interstitial F at the metastable form of the coincidence interface of C54 TiSi2(001) with N-terminated wurtzite AlN(000-1), one solute atom per 0.79 nm², matched at 4:9 surface cells, rotated by 0.1°, AlN strained by 2.5% and 1.9%, with a the shortest axis and c the longest by PBEsol (remark: not checked against measurements; an idealized interface, with no sites tried inside the AlN; the clean interface may be only metastable) → most negative segregation energy from an interstitial site in bulk TiSi2 (negative if segregation is favoured) -3.81 eV
interstitial N at the coincidence interface of C54 TiSi2(001) with Ru(0001), most stable interstitial site, one solute atom per 0.79 nm², matched at 1:3 surface cells, rotated by 29.9°, Ru strained by 2% and 1.4%, with a the shortest axis and c the longest by r2SCAN (remark: not checked against measurements; an idealized interface, with no sites tried inside the Ru) → energy change on segregation from an interstitial site in bulk TiSi2 (negative if energetically favourable) -0.33 eV
interstitial C at the coincidence interface of C54 TiSi2(001) with bcc Ta(110), one solute atom every 1.18 nm², tantalum strained 1.6% and 0.2% to fit a 6:15 ratio of surface cells at 10.7° rotation, in the setting with a shortest and c longest by RPBE (remark: not checked against measurements; an idealized interface, with no sites tried inside the Ta) → most negative segregation energy from an interstitial site in bulk TiSi2 (negative if segregation is favoured) -3.13 eV
interstitial H at the (011) twin boundary in C54 TiSi2, one solute atom per 1.13 nm², with a the shortest axis and c the longest by r2SCAN (remark: not checked against measurements) → most negative segregation energy from an interstitial site in bulk TiSi2 (negative if segregation is favoured) -0.45 eV